DFT results

r²SCAN+D3(BJ) run on SbAs7O12 (space group P1) (remark: doubtful) finished: directionally averaged hole effective mass (harmonic mean) = 2.353 m_0
SevenNet-0 (machine-learned potential) run on Hf₄BP₃ (space group Pm3̄m, no. 221) finished: lowest optical phonon frequency at Γ (imaginary shown as negative) = -39.47 cm^-1
hybrid DFT (HSE06) run on Sn₂Cu₂Rb₃Cs (space group Pm, no. 6), (010) biaxial strain, ε = -0.5% finished: electronic density of states near the Fermi level (within about 0.2 eV) = 0.489 states/eV per atom
MACE-MPA-0 (machine-learned potential) run on Cr₇Te₈ (space group C2/m, no. 12) finished: V/N = 24 Å³/atom
SevenNet-0 (machine-learned potential) run on LaIrZn (space group P-62m) finished: V/N = 21 Å³/atom
PET-MAD-S 1.6 (machine-learned potential) run on BeCdPb₂Se₄ (space group P3m1, no. 156) (remark: without LO-TO splitting) finished: highest Γ-point phonon frequency = 450 cm^-1
BEEF-vdW run on VBiCl₆ (space group R3̄, no. 148), uniaxial strain ε = -2% along [0001] finished: net spin moment = 0.2 μ_B/atom
SevenNet-l3i5 (machine-learned potential) run on Sr2ScNbO6 (space group Fm-3m) finished: bulk modulus = 151 GPa